K2Cu2PdBr6 (#12) by r2SCAN+rVV10 → nearest-neighbour Cu–Br distance 2.33 Å, nearest-neighbour Pd–Br distance 2.45 Å, nearest-neighbour K–Br distance 3.27 Å
Rb2KTcO4 (#82) by DFT-r2SCAN → nearest-neighbour Tc–O distance 1.81 Å, nearest-neighbour K–O distance 2.63 Å, nearest-neighbour Rb–O distance 2.79 Å